Computed values

Calculations on a surface Al atom (bonded to 3 N, and to N of the adsorbate; 0.2 Å above the adsorbate-free surface's top heavy atom) beside the adsorbed product of the step SiH3(NiPr2) → SiH3* + NiPr2* on clean AlN(10-10) slab (adsorption density 1.08 nm⁻²) with HSE06 ΔSCF on r²SCAN+rVV10 geometries (remark: its lab check passed, but had no case like this; its calibration, in a metal, may not carry over; the product may have lower forms) yield an Al 2p3/2 BE (vs. E_vac of the adsorbate-free surface, one-point calibration to experiment) of 78.13 eV.
Calculations on a surface Al atom (bonded to H and 9 Al; 0.2 Å above the adsorbate-free surface's top heavy atom) beside the adsorbed product of the step NH2* → NH* + H* (earlier: NH2 is adsorbed alone) on clean Al(111) surface (adsorption density 0.91 nm⁻²) with RPBE ΔSCF on r²SCAN+rVV10 geometries (remark: its lab check passed, but had no case like this; the product may have lower forms) yield an EB(Al 2p3/2) (EF = 0, calibrated to one experimental line) of 72.48 eV and an Al 2p3/2 chemical shift referenced to the substrate's own Al 2p3/2 line of -0.17 eV.
Calculations on a surface Al atom (bonded to 5 O; 1.4 Å below the adsorbate-free surface's top heavy atom) beside intact adsorbed WOCl4 on hydroxylated α-Al2O3(0001), with 15.3 bridging OH per nm² (coverage 0.73 per nm²) with HSE06 ΔSCF on r²SCAN+rVV10 geometries (remark: its lab check passed, but had no case like this; its calibration, in a metal, may not carry over; a bond of the surface opens) yield an Al 2p3/2 BE (vs. E_vac of the adsorbate-free surface, one-point calibration to experiment) of 77.91 eV.